Calculated properties

With HSE06 (relaxed in HSE06), we obtain for O interstitial in amorphous In-Ga-Zn-O (In:Ga:Zn = 1:4:1) (at a site where it rests at charge 0 as a peroxide ion, with O bonded to Ga at 1.84 Å, Zn at 2.04 Å, and O bonded to In at 2.22 Å, Ga at 2.28 Å) (remark: a learned potential made the glass; not checked against measurements, and a related check on crystals missed; one site in one model; includes a lasting rearrangement of the glass; a lower form of another sort isn't counted) an effective correlation energy U of -1.02 eV.
Calculations on neutral hydrolysis of the B-F bond of [B(OH)₂F-F]⁻ in water (3 further explicit waters, in pure water, dissociative path) with r2SCAN-D4/SMD//B3LYP-D4 (remark: this method missed its lab check; the change with temperature is unreliable) yield a log10 of the Eyring rate per bond in s⁻¹ (80 °C, in pure water) of 4.8 and a log10 of the Eyring rate per bond in s⁻¹ (160 °C, in pure water) of 4.8.
Calculations on [Au(C₂H₃N₃)(OH)(H₂O)₂]2+ (solvent: water) (square planar, singlet, ligand bound by 1 ring N, protonated at ring N; ligand, in any protonation state: 1,2,4-triazole) with ωB97M-V/SMD//B3LYP-D4 with no outer waters yield a Wiberg bond order from Au to the ligand's ring N of 0.49, a Wiberg bond order from Au to hydroxide of 0.61, a lowest Wiberg bond order from Au to water of 0.28 and a highest Wiberg bond order from Au to water of 0.31.
With ωB97M-V//ωB97X-D3(BJ), we obtain for the gas-phase oxidative addition IrCp(CO) + SiH2Cl2 → IrH(SiHCl2)Cp(CO) (remark: this method missed its lab check on activation energies; strong spin-orbit coupling is left out) an activation enthalpy at 298 K (from separated reactants, triplet path) of -2.2 kJ/mol.
Calculations on the reaction Cl* + aniline → NHPh* + HCl on 2×1-reconstructed Si(100) with both atoms of each dimer terminated by one Cl apiece (cell footprint 1.18 nm²) with rev-vdW-DF2//r2SCAN+rVV10 (remark: not checked against measurements) yield a reaction energy (from the separated reactants to the adsorbed products) of 0.14 eV, a reaction energy (from the separated reactants to the separated products) of 0.34 eV and a desorption energy of the gaseous product of 0.20 eV.
Calculations on the reaction O-H* + HfCl4 → O-HfCl3* + HCl (first ligand exchange) on OH-covered a-HfO₂ with 6.7 OH nm⁻² (cell cross-section 1.19 nm² parallel to the surface) with r2SCAN+rVV10 (remark: one patch of a glass that a learned potential made) yield a zero-point correction to the activation barrier (from the adsorbed state) of -0.06 eV, a zero-point correction to the transition-state energy (relative to the separated reactants) of -0.02 eV, a zero-point correction to the adsorption energy before reaction of 0.04 eV and a zero-point correction to the reaction energy (from the separated reactants to the separated products) of -0.09 eV.
With r2SCAN+rVV10, we obtain for polar orthorhombic (Pca21) Hf₀.₅Zr₀.₅O₂ with Gd on 12.5% of the cation sites and compensating vacancies on 3.12% of the O sites ((111) epitaxial film, +2% biaxial strain, alloy modeled by one Hf₁₄Zr₁₄Gd₄O₆₂ SQS) (remark: the polar phase is strongly distorted) an effective coordination number of Gd of 6.7, a mean bond length of Gd of 2.330 Å, an effective coordination number of Hf of 6.4, a mean bond length of Hf of 2.133 Å, an effective coordination number of Zr of 6.4 and a mean bond length of Zr of 2.147 Å.
With r2SCAN on r2SCAN+rVV10 geometries, we obtain for a surface Ru atom (bonded to 9 Ru, and to C of the adsorbate; 1.2 Å below the adsorbate-free surface's top heavy atom) beside intact adsorbed thiophene on Ru(0001), with a quarter layer of O in hcp hollows (2×2) (coverage 0.99 per nm²) (remark: partly dissociated, with a bond stretched by over 18%; a bond of the surface opens) a Bader charge of Ru (ground state) of 0.12 e and a Bader charge of Ru (with the core hole, counting its charge) of -0.20 e.
With r2SCAN-D4//ωB97X-D3(BJ), we obtain for gas-phase dissociative attachment (e + AlCl₂(NC₄H₈) → NC₄H₈ + AlCl₂⁻) (ligand: pyrrolidino) (remark: not checked against measurements) a thermochemical threshold energy at 0 K of 1.54 eV.
Calculations on an isolated system of one neutral barium atom and one neutral tantalum atom (lowest electronic state found, positive when Ta carries the partial positive charge) with scalar-relativistic r2SCAN yield a dipole moment (1.5 Å apart) of -1.23 D, a dipole moment (1.6 Å apart) of -1.09 D, a dipole moment (1.8 Å apart) of -1.71 D, a dipole moment (2 Å apart) of -5.80 D, a dipole moment (2.2 Å apart) of -5.82 D and a dipole moment (2.4 Å apart) of -6.39 D.
Calculations on orthorhombic Pca2_1 Hf₀.₅Zr₀.₅O₂ with La and Ti on 6.25% and 3.12% of the cation sites and compensating V_O on 1.56% of the O sites (zero stress, one Zr₁₅Hf₁₄La₂TiO₆₃ SQS supercell, coherent switching path through the t-phase) with r2SCAN+rVV10 (remark: this method missed its lab check; real films switch at far lower fields) yield an intrinsic coercive field from the path's steepest slope (forward) of 11.5 MV/cm and an intrinsic coercive field from the path's steepest slope (backward) of 6.9 MV/cm.
With optB88-vdW//rev-vdW-DF2, we obtain for the reaction CHCO* → CH* + CO* on Rh(111) (remark: not checked against measurements) a reaction energy (each species adsorbed separately) of -1.13 eV.
With RPBE, we obtain for Zn on the Ni site at the (110) twin boundary in MnP-type NiSi (number of solute atoms per unit GB area = 1.47 nm⁻²) (remark: not checked against measurements) a segregation energy from the same sort of site in bulk NiSi (negative if bound) (most stable site) of -0.50 eV.
Calculations on rutile-phase TiO₂ doped substitutionally with 1 La in place of Ti and interstitially with 1 Li per 8 formula units (most stable of the configurations considered, sp. gr. P1, a ≤ b (ideal rutile axes), single domain at 0 K, cell fixed at its stress-free shape and volume) with r2SCAN+rVV10 with PBEsol's Born charges and ε∞ (remark: this method missed its lab check; the rutile cell is partly reconstructed; the cell is polar, so this may be a frozen ferroelectric's response; undoped rutile TiO2 comes out much too soft) yield a permittivity between fields of ±1 MV/cm (along c) of 55.3, a polarization induced by 1 MV/cm (along c, in the stiffer sense) of 4.51 μC/cm², an energy density stored at 1 MV/cm (along c, in the stiffer sense) of 2.21 J/cm³, a polarization induced by 1 MV/cm (along c, in the softer sense) of 5.11 μC/cm² and an energy density stored at 1 MV/cm (along c, in the softer sense) of 2.62 J/cm³.
Calculations on EtOH adsorbed on α-cristobalite SiO2(101) with 4.9 single silanols per nm² (not dissociated, surface concentration 0.61E14 cm-2) with r2SCAN+rVV10 yield a deformation energy of the surface of 0.26 eV, a deformation energy of the adsorbate of 0.02 eV, an interaction energy of the deformed adsorbate and surface of -1.15 eV and a nonlocal dispersion term of the adsorption energy of -0.14 eV.
With rev-vdW-DF2, we obtain for Mo(111) with adsorbed Si₂H₆ (remark: this method missed its lab check on binding energies; some starts fell apart, so it may be short-lived) a harmonic free energy of adsorption at 10 Pa (200 °C) of -0.82 eV, a harmonic free energy of adsorption at 10 Pa (300 °C) of -0.56 eV and a harmonic free energy of adsorption at 10 Pa (400 °C) of -0.30 eV.
With r2SCAN + Boltzmann transport with a constant mean free path, we obtain for Al₂CoY (Cmcm, No. 63) (structure optimized with r2SCAN, axes chosen so that b > c > a) (remark: not checked against measurements) a transverse orbital magnetoresistance Δρ/ρ (averaged over three axes, with field times mean free path at 100 T nm) of 1.6 %, a transverse orbital magnetoresistance Δρ/ρ (averaged over three axes, with field times mean free path at 1000 T nm) of 35 %, a longitudinal orbital magnetoresistance Δρ/ρ (averaged over three axes, with field times mean free path at 100 T nm) of 0.51 % and a longitudinal orbital magnetoresistance Δρ/ρ (averaged over three axes, with field times mean free path at 1000 T nm) of 13 %.
With PBE0-D3(BJ), we obtain for the gas-phase reaction WF6 → WF5 + F a bond dissociation enthalpy at 298 K of 481.4 kJ/mol and a reaction entropy at 298 K and 1 bar of 179 J/(mol K).
With DFT (r2SCAN), we obtain for an additional copper atom in the amorphous HfO₂ matrix (in charge state -1, EF = (E_VBM + E_CBM)/2, averaged over the most favourable site per cell) (remark: not checked against measurements; a learned potential made the glass; charge or spin leaves the guest in some cells; the glass settled further in some cells) a solution energy (against bulk Cu) of 3.28 eV and a solution energy (against a free Cu atom) of -0.62 eV.
With LAK, we obtain for interstitial O in a TaC(001)/m-HfO₂(001)/TaC(001) stack (electrode side of interface 2, 3.9 Å from the interface, 7.5×10¹³ /cm²) (remark: one site in one model; only its sign was checked against measurements) a shift of the electron barrier (positive if the effective work function rises) of -0.01 eV.
With DFT (r2SCAN), we obtain for interfacial Al at coincident Cu(111)/Mo(110) (substituting on the most compressed Cu site, one solute atom per 1.11 nm², matched at 10:8 surface cells, rotated by 5.3°, Mo strained by 0.3% and -1.7%) (remark: not checked against measurements; an idealized interface, with no sites tried inside the Mo) a segregation energy from a substitutional site in bulk Cu (negative if bound) of 0.03 eV.
With rev-vdW-DF2//r2SCAN+rVV10, we obtain for the reaction Hf(NMe2)4 → C8H23HfN4* + H* (by C-H scission; Hf(NMe2)4 = tetrakis(dimethylamido)hafnium) at a full inhibitor layer of ethanethiol (bound by EtSH → C2H5S* + ½ H2; 6.1 per nm²) on clean (110) facet of W (cell footprint 1.48 nm²) (remark: not checked against measurements; other bonds change too; the inhibitors move aside, over an unknown barrier) a reaction energy (from the separated reactants to the adsorbed products) of 1.70 eV.
Calculations on gaseous RuBr3 (name: ruthenium tribromide) with PBE0-D3(BJ)//ωB97X-D3(BJ) (remark: not checked against measurements; a ground state's spin is unsure) yield an adiabatic ionization energy of 9.06 eV.
With harmonic transition-state theory on RPBE//rev-vdW-DF2, we obtain for the reaction CH₃C(N)CH₂O* + O* → CH₃C(N)CHO* + OH* on the Cu(111) surface a log10 of the forward rate constant in s⁻¹ (200 °C, per site at unit coverages) of 6.0, a log10 of the forward rate constant in s⁻¹ (300 °C, per site at unit coverages) of 7.1, a log10 of the forward rate constant in s⁻¹ (400 °C, per site at unit coverages) of 7.9 and a log10 of the backward rate constant in s⁻¹ (300 °C, per site at unit coverages) of 2.2.